tetragonal tantalum nickel germanide (Ta$_{4}$NiGe) (P4/mcc); r²SCAN; plasma frequency: 2.48 eV; rms Fermi velocity: 2.48 ×10⁵ m/s; resistivity times mean free path: 22.1 ×10⁻¹⁶ Ω m²; lowest plasma frequency: 2.03 eV; highest plasma frequency: 3.19 eV; resistivity times mean free path along best axis: 14.8 ×10⁻¹⁶ Ω m²
rhombohedral ordered PdIn$_{0.75}$Ga$_{0.25}$ (R3); r²SCAN; plasma frequency: 5.01 eV; rms Fermi velocity: 7.38 ×10⁵ m/s; resistivity times mean free path: 15.1 ×10⁻¹⁶ Ω m²; lowest plasma frequency: 4.90 eV; highest plasma frequency: 5.21 eV; resistivity times mean free path along best axis: 14.0 ×10⁻¹⁶ Ω m²